First-principles data

LuAl2GaN4 [Cmmm, no. 65] by mTASK => hole effective mass (harmonic mean over directions) 0.567 m_0
MgZn5Se2Te4 [P3m1, no. 156], biaxially strained by +2.4% in the (0001) plane, cell otherwise fixed by r2SCAN meta-GGA => hole effective mass (harmonic mean over directions) 0.332 m_0, strain energy 10.62 meV per atom, average in-plane normal stress (+ tensile, − compressive) 2.562 GPa
C10H6O6 [C2/c, no. 15], at p = 6 GPa by r2SCAN+D3(BJ) (remark: doubtful) => hole effective mass (harmonic mean over directions) 1.433 m_0
Ca2MnI6 [R-3, no. 148] by DFT-LDA (remark: doubtful) => hole effective mass (harmonic mean over directions) 2.588 m_0
Zr2N2O [I4/mmm, no. 139] by DFT-LDA (remark: doubtful) => hole effective mass (harmonic mean over directions) 0.739 m_0
ordered Cd0.5Zn0.5Te [Pm, no. 6] by DFT (PBEsol) => hole effective mass (harmonic mean over directions) 0.207 m_0
BiNbO4 [Cmc21, no. 36], under uniaxial strain of +2% in the [010] direction by r2SCAN meta-GGA => hole effective mass (harmonic mean over directions) 1.488 m_0, strain energy 1.554 meV per atom, tension-positive uniaxial stress 2.133 GPa
CdSbO2F [P21/m, no. 11], +2% axial strain along [010] at fixed cross-section by r2SCAN+D3(BJ) => hole effective mass (harmonic mean over directions) 0.918 m_0, strain energy 2.842 meV per atom, tension-positive uniaxial stress 3.262 GPa
MgScNO [Pbcm], at 3 GPa by DFT (PBEsol) (remark: doubtful) => hole effective mass (harmonic mean over directions) 0.481 m_0
Cd3MgZn2Se5Te [Cm, no. 8], applied [100]–[010] shear of +2.25% by r2SCAN meta-GGA => hole effective mass (harmonic mean over directions) 0.309 m_0, strain energy 0.579 meV per atom, shear stress σ_s 0.311 GPa
FrAg2CuTe2 [C2/m] by r2SCAN meta-GGA (remark: doubtful: it relaxed to a cell whose proportions differ from the given one's by over 8%) => hole effective mass (harmonic mean over directions) 0.554 m_0, polycrystalline shear modulus in the Voigt-Reuss-Hill approximation 6.11 GPa, VRH Young's modulus 15.89 GPa, isotropic Poisson ratio (VRH) 0.300, v_L (polycrystal) 1.991 km/s
Se [C2221, no. 20], -3% axial strain along [010] at fixed cross-section by TASK => hole effective mass (harmonic mean over directions) 0.820 m_0 [experiment: unstrained Se (trigonal, P3121): hole mass 1.4 m_e (density-of-states)]
Li6AsBi [P-6m2, no. 187] by r2SCAN meta-GGA => hole effective mass (harmonic mean over directions) 0.323 m_0, polycrystalline shear modulus in the Voigt-Reuss-Hill approximation 24.89 GPa, VRH Young's modulus 58.70 GPa, elastic stiffness constant C11 74.72 GPa, elastic stiffness constant C12 18.82 GPa
GeSb4STe6 [P-3m1, no. 164] by OFR2 (remark: doubtful: the gap is so narrow that the bands may be inverted) => hole effective mass (harmonic mean over directions) 0.111 m_0
MgBeSi2As4 [I-4] by mBEEF => hole effective mass (harmonic mean over directions) 0.291 m_0
ordered Ga0.6Al0.4P0.8As0.2 [R3m, no. 160] by DFT (PBEsol) => hole effective mass (harmonic mean over directions) 0.236 m_0